An O atom (in Br2HHfO; bonded to H and Hf, and to Hf of the surface) of the adsorbed product of the step O-HfBr3* + H2O → O-HfBr2(OH)* + HBr (earlier: HfBr4 binds at O-H and loses Br as HBr) on hydroxylated m-HfO2(-111) with terminal and bridging OH coverages of 2.3 and 2.3 nm⁻² (coverage 0.76 per nm²) was studied in PBEsol ΔSCF on r²SCAN+rVV10 geometries (remark: its lab check passed, but had no case like this; the product may have lower forms), where its core-level O 1s binding energy (from the vacuum level of the adsorbate-free surface, calibrated to one measured line) equals 536.77 eV and its core-level O 1s binding-energy shift (relative to the substrate's own line) equals 1.43 eV. Co (P6_3/mmc) (in uniaxial strain normal to (10-10), lateral lattice held) was studied in RPBE (remark: not checked against measurements; in PBEsol an instability sets in before the peak), where its ideal strength in uniaxial strain (first peak of the true stress) equals 30.2 GPa and its engineering tensile strain at the peak stress equals 27 %. Within DFT-HSE06, Cl on C's site next to P on C's site in 4H-SiC (P63mc) (in its lowest form at each charge) (remark: not checked against measurements) is found to have a transition level above valence band (0/-1) of 3.05 eV, a pressure coefficient of the transition level's height above the valence band (0/-1) of 7 meV/GPa and a pressure coefficient of the transition level's depth below the conduction band (0/-1) of -4 meV/GPa. An N atom (in C4H13N2OSn; bonded to 2 C and Sn) of the adsorbed product of the step O-Sn(NMe2)3* + H2O → O-Sn(NMe2)2(OH)* + HNMe2 (earlier: Sn(NMe2)4 binds at O-H and loses NMe2 as HNMe2) on hydroxylated β-Ga2O3(010), with 5.8 terminal OH and 5.8 bridging OH per nm² (coverage 0.73 per nm²) was studied in PBEsol ΔSCF on r²SCAN+rVV10 geometries (remark: its lab check passed, but had no case like this; the product may have lower forms), where its core-level N 1s binding energy (from the vacuum level of the adsorbate-free surface, calibrated to one measured line) equals 403.23 eV. A surface N atom (bonded to 4 Al, and to W of the adsorbate; 0.8 Å below the adsorbate-free surface's top heavy atom) beside reacted W(NtBu)2(NMe2)2 (split into C10H24N3W (on Al and N) and C2H6N (on Al)) on pristine AlN(10-10) (coverage 0.59 per nm²) was studied in PBEsol ΔSCF on r²SCAN+rVV10 geometries (remark: its lab check passed, but had no case like this; other products may be lower), where its core-level N 1s binding energy (from the vacuum level of the adsorbate-free surface, calibrated to one measured line) equals 401.69 eV and its core-level N 1s binding-energy shift (relative to the substrate's own line) equals 0.34 eV. Within LC-ωPBE-D3(BJ)/SMD//B3LYP-D4, the oxidation of the Si–Ge bond in the SiGe cluster model SiH(GeH3)2-GeH3 by H2SO5 in aqueous solution (3 further explicit waters, etchant at 1 mol/L, its parts already together, one-step oxidation) (remark: this method missed its lab check) is found to have a Gibbs energy of the reactant complex relative to the separated reactants (25 °C) of 31.6 kJ/mol, a Gibbs energy of the transition state relative to the separated reactants (Si-O forms, Ge-O forms, Si-Ge breaks, O-O breaks and 2 H transfers, 25 °C) of 159.2 kJ/mol and a Gibbs energy of the product complex relative to the separated reactants (25 °C) of -398.2 kJ/mol. Within HSE06 ΔSCF on r²SCAN+rVV10 geometries, a C atom (in C7H20NSi, which has no bond to the surface; bonded to 3 H and C; 2.3 Å above the adsorbate-free surface's top heavy atom) of reacted SiMe3(NEt2) (turned into C7H20NSi (with H from the slab, with no bond to the surface)) on surface-hydroxylated anatase TiO2(001) (4.7 OH_t/nm²) (coverage 0.78 per nm²) (remark: its lab check passed, but had no case like this; the real surface's full reconstruction is left out; other products may be lower) is found to have a core-level C 1s binding energy (from the vacuum level of the adsorbate-free surface, calibrated to one measured line) of 290.80 eV. a single Nb adatom on bare NiAl(110) was studied in r²SCAN+rVV10 (remark: this method missed its lab check on barriers), where its hopping diffusion barrier in the easiest direction equals 0.536 eV and its hopping diffusion barrier in the second easiest direction equals 0.798 eV. Within rev-vdW-DF2, the band of the scissor of GeH2 bonded to Ge (mixed with the scissor of GeH2 bonded to two Ge; one mode per cell) at the reacting site after the step Ge2H6(g) → Ge2H5* + H* (at the two atoms of one dimer (bare Si and bare Ge)) on Si(001)-2×1 surface without adsorbates (2.4 nm² cell) (remark: the product may have lower forms) is found to have a harmonic wavenumber of 804 cm-1. SiH3CH3 adsorbed on Si-terminated TaSi2(10-12) precovered with 6.5 I per nm² (1.53 nm² cell) was studied in r²SCAN+rVV10//rev-vdW-DF2 (remark: the same calculation in rev-vdW-DF2 missed its lab check on clean surfaces; the surface itself rearranges; an adsorbed state may be short-lived), where its adsorption energy (negative if bound) equals -0.28 eV. Cu(hfac)(cod) adsorbed on Al-terminated θ-CuAl2(001) precovered with 3.8 C2H5 per nm² (1.83 nm² cell, cod: 1,5-cyclooctadiene, hfac: hexafluoroacetylacetonate) was studied in optB88-vdW//rev-vdW-DF2 (remark: the same calculation in rev-vdW-DF2 missed its lab check on clean surfaces; the layer rearranges into a higher form than its reference, and a lower one may exist; an adsorbed state may be short-lived; it may split as it lands; a bond is so stretched that an adsorbate may be little more than its pieces; the clean surface was searched harder than the layer; it binds differently on the clean surface), where its change in adsorption energy from the clean surface (positive if weaker) equals 0.73 eV. A C atom (bonded to 3 H and C; one of 2 alike) of intact adsorbed AlMe2(OiPr) on bare α-quartz SiO2(0001) surface closed by Si–O–Si bridges (coverage 0.70 per nm²) was studied in PBEsol ΔSCF on r²SCAN+rVV10 geometries (remark: its lab check passed, but had no case like this), where its core-level C 1s binding energy (from the vacuum level of the adsorbate-free surface, calibrated to one measured line) equals 290.54 eV. Within LAK on r²SCAN geometries, ZnO (P63mc) with V on 2.78% of the Zn sites (1.2×10²¹ cm⁻³) (periodic array of neutral dopants, at the undoped r2SCAN lattice, no spin-orbit coupling) (remark: not checked against measurements) is found to have a calculated mean energy of the majority-spin V d level in the gap (above the valence band edge) of 1.28 eV, a calculated bottom of the majority-spin V d level in the gap (above the valence band edge) of 1.27 eV, a calculated top of the majority-spin V d level in the gap (above the valence band edge) of 1.30 eV, a filling of the majority-spin V d level in the gap of 100 % and a share on V of the majority-spin V d level in the gap of 80 %. Within DFT-r2SCAN, a Ga atom (with a share of the trapped electrons; neighbours O at 1.88, 1.95 and 1.97 Å; nearest metal In at 2.64 Å; 4.63 Å from the defect) at interstitial H (charge -1; as a hydroxyl; nearest metals Zn at 2.6 Å, Zn at 2.6 Å, In at 2.6 Å, In at 2.6 Å and Ga at 2.7 Å) in amorphous oxide with a metal composition of In:Ga:Zn = 5:1:3 (remark: a learned potential made the glass; metals trap two of the electrons, and in HSE06 such forms are almost never as stable as charge +1; includes a lasting rearrangement of the glass) is found to have a gain of s electrons in the atom's sphere (relative to the same atom without the defect) of 0.12. Within TASK on r²SCAN geometries, AlP (F-43m) with Se on 3.12% of the P sites (7.6×10²⁰ cm⁻³) (periodic array of neutral dopants, at the undoped r2SCAN lattice, no spin-orbit coupling) (remark: not checked against measurements) is found to have a Fermi level above the conduction band edge of 0.347 eV. the C11b MoSi2(110)/C11b MoSi2(110) contact with 7 atomic layers of N-terminated B1 TaN(111) inserted at the interface (listed from the bottom up, matched at 3:7:3 surface cells, strained by up to 3.3%, each crystal's close-packed rows turned from the last one's by 19° then 19°) was studied in r²SCAN + Landauer transport (remark: this method missed its lab check on sharp joins of pure metals; an idealized interface; sensitive to the Fermi level; a layer is distorted or partly rebuilt; sensitive to the cell, as the crystal has few channels; tunneling, so only an order of magnitude), where its specific resistance equals 954 fΩ m², its mean electron reflection probability equals 99.1 % and its Landauer conductance per area equals 0.001038 ×10¹⁵ S/m². Within PBEsol ΔSCF on r²SCAN+rVV10 geometries, an F atom (in F4P; bonded to P; F-P 1.55 Å; one of 2 alike) of reacted PF5 (split into F4HOP (with OH from the slab, with no bond to the surface) and F (on Al)) on hydroxylated alpha-phase Al2O3 (0001) with 15.3 × 10¹⁴ bridging OH groups per cm² (coverage 0.73 per nm²) (remark: not checked against measurements; other products may be lower) is found to have a core-level F 1s binding-energy shift (relative to F bonded to P in gaseous PF5, a mean over 5 such atoms) of -2.18 eV. Within DFT-r2SCAN, a Sc atom occupying a W lattice site in WC (P-6m2) (remark: not checked against measurements; may not be converged with the cell's size) is found to have a solution energy (against bulk Sc and bulk W) of 1.74 eV. Co_3 cluster on the clean m-WO3(001) surface (lowest form found, unreacted with the surface) was studied in r²SCAN+rVV10 (remark: this method missed its lab check; may include a change of the surface itself), where its binding energy per atom against free atoms (positive if bound) equals 3.68 eV. Within r²SCAN+rVV10, initially bare amorphous InGaZnO4, after adsorbing 12.0 HBr per nm² (1.16 nm² cell) (remark: a rebuilt layer, which a real surface needn't reach; from a provisional projection; one patch of a glass that a learned potential made) is found to have a mean ICOHP of the intact back bonds to O before the modification (surface In bonded to 1 Br of the added atoms) of -4.60 eV and a mean ICOHP of the intact back bonds to O after the modification (surface In bonded to 1 Br of the added atoms) of -4.66 eV. A Na atom occupying a Zn lattice site next to an Al atom occupying a Zn lattice site in ZnO (charge 0, C1 symmetry, local vibrational mode: the 3rd highest of 7) was studied in PBEsol at r²SCAN's lattice (remark: its lab check passed, but had no case like this), where its harmonic wavenumber equals 654 cm-1. Within HSE06 on r²SCAN geometries, an O atom (neighbours In at 2.07 Å (which has 5 O), In at 2.15 Å (6 O), In at 2.18 Å (6 O); 2.62 Å from the defect) at an O vacancy holding one H (charge -1; as H on metal; the missing O was bonded to 4 In; nearest metals In at 1.7 Å, In at 2.4 Å, In at 2.4 Å, In at 2.8 Å and Zn at 3.4 Å) in amorphous In-Zn oxide (In:Zn = 5:1) (remark: such values missed their lab check; a learned potential made the glass; metals trap two of the electrons, and in HSE06 such forms are almost never as stable as charge +1) is found to have a quadrupole coupling C_Q of ¹⁷O of 2.27 MHz and a field-gradient asymmetry η of 0.79. Within r²SCAN+rVV10, HfO2:La,P (3.12 and 3.12 cat%, respectively) in the monoclinic P21/c phase (stress-free, one quasi-random Hf30LaPO64 cell) is found to have a mean Born effective charge of La of 4.25 e, a mean Born effective charge of Hf of 5.11 e, a mean Born effective charge of P of 3.91 e and a mean Born effective charge of O of -2.52 e. Within ωB97M-V//ωB97X-D3(BJ), gaseous W(CO)4(NMe3) (name: tetracarbonyl(trimethylamine)tungsten) is found to have a W 5d share of the orbital emptied by vertical ionization of 57 %, a O 2p share of the orbital emptied by vertical ionization of 22 %, a C 2p share of the orbital emptied by vertical ionization of 15 % and a root-mean-square radius of the orbital emptied by vertical ionization of 1.9 Å. Within G0W0@ωB97X-D3(BJ)//ωB97X-D3(BJ), gaseous NiH(iPr-amd) (name: (N,N'-diisopropylacetamidinato)hydridonickel) (remark: not checked against measurements) is found to have a binding energy of occupied level 13 (counted from the highest, with levels of like energy grouped) of 12.0 eV, a binding energy of occupied level 14 (counted from the highest, with levels of like energy grouped) of 12.0 eV, a binding energy of occupied level 15 (counted from the highest, with levels of like energy grouped) of 12.2 eV, a binding energy of occupied level 16 (counted from the highest, with levels of like energy grouped) of 12.2 eV, a binding energy of occupied level 17 (counted from the highest, with levels of like energy grouped) of 12.2 eV and a binding energy of occupied level 18 (counted from the highest, with levels of like energy grouped) of 12.3 eV. Within rev-vdW-DF2, HCOOH/Rh(111) with 1.9 EtCp nm⁻² preadsorbed (1.57 nm² cell) is found to have a net Bader charge on the adsorbate of -0.11 e, a work function change on adsorption of -0.14 eV and a highest harmonic wavenumber of the adsorbate of 2950 cm-1. Within BEEF-vdW on rev-vdW-DF2 geometries, an ordered monolayer of the aminosilane C22H49NSi (O-H* + R-SiMe2(NMe2) → O-SiMe2R* + HNMe2, R = octadecyl) on hydroxylated rutile SnO2(110), with 4.7 terminal OH and 4.7 bridging OH per nm² (remark: this kind of calculation missed its lab check; sensitive to the slab's thickness) is found to have a packing density with the lowest energy per molecule (out of 2.33 and 3.11) of 2.33 molecules/nm². aqueous-phase scission of the tungsten–oxygen bond in WO2(OH)-OWO2OH (a molecular model for WO3) by the Cl⁻ ion (3 further explicit waters, etchant at 1 mol/L, a path on which the metal first binds the new group) was studied in ωB97M-V/SMD//B3LYP-D4 (remark: this method missed its lab check; rough, as its top isn't a saddle; the metal has fewer neighbors than in many solids, so may react far more easily than its film; the metal may hold too few waters; ωB97M-V's barriers on metals are below measured ones; forms with a further bridge, which can be much lower, were left out), where its gas-phase electronic part of the Gibbs energy barrier at 25 °C equals 31.2 kJ/mol, its continuum solvation part of the Gibbs energy barrier at 25 °C equals 16.4 kJ/mol, its zero-point part of the Gibbs energy barrier at 25 °C equals -5.1 kJ/mol, its thermal enthalpy part of the Gibbs energy barrier at 25 °C equals -1.4 kJ/mol and its entropic (-TΔS) part of the Gibbs energy barrier at 25 °C equals 1.8 kJ/mol. Within transition-state theory with Eckart tunneling on ωB97M-V//ωB97X-D3(BJ), the gas-phase protolysis W(CH3O)2Br3 + CH3OH → W(CH3O)3Br2 + HBr (remark: this method missed its lab check on rates; overstated, as the saddle lies below the reactants; strong spin-orbit coupling is left out) is found to have a log10 of the rate constant in cm³ molecule⁻¹ s⁻¹ (100 °C, high-pressure limit) of -14.0, a log10 of the rate constant in cm³ molecule⁻¹ s⁻¹ (200 °C, high-pressure limit) of -14.2, a log10 of the rate constant in cm³ molecule⁻¹ s⁻¹ (300 °C, high-pressure limit) of -14.2 and a log10 of the rate constant in cm³ molecule⁻¹ s⁻¹ (400 °C, high-pressure limit) of -14.2. Within DFT-HSE06, Ga on Hf's site next to W on Hf's site in HfZrO4 (Pc) (an ordered alloy, in its lowest form at each charge) (remark: the supercell may bias an open shell's anisotropy; not checked against measurements) is found to have a change in formation energy at a hydrostatic volume change of -1.5% (charge -1, Fermi level at the valence band top) of -70 meV, a change in formation energy at a hydrostatic volume change of +1.5% (charge -1, Fermi level at the valence band top) of 59 meV, a change in formation energy at -2% biaxial strain in the (001) plane (charge -1, Fermi level at the valence band top) of -185 meV, a change in formation energy at +2% biaxial strain in the (001) plane (charge -1, Fermi level at the valence band top) of 24 meV, a change in formation energy at -1% strain under uniaxial stress along [100] (charge -1, Fermi level at the valence band top) of -27 meV and a change in formation energy at +1% strain under uniaxial stress along [100] (charge -1, Fermi level at the valence band top) of 8 meV. Within DFT-PBEsol, the band of the O-H stretch of OH bonded to two Zr (one mode per cell) at the reacting site after the step O-H* + MoO2Cl2 → O-MoO2Cl* + HCl on hydroxylated monoclinic ZrO2(001), with 7.5 bridging OH per nm² (1.1 nm² cell) (remark: not checked against measurements; the product may have lower forms; rough, from few k-points) is found to have an infrared intensity (per cell, summed over both in-plane directions) of 8.5 km/mol. Within rev-vdW-DF2, substitutional Sc at the Si site 5.0 Å below the Ni/Si-terminated NiSi(010) surface (axes b < a < c) is found to have a height of Sc above the clean surface's top atoms of -4.86 Å, a displacement of Sc from the lattice site of 0.28 Å, a distance from Sc to the nearest Ni of 2.42 Å, a distance from Sc to the nearest Si of 2.79 Å, a Bader charge of Sc of 1.40 e and a largest displacement of a host atom of 0.41 Å.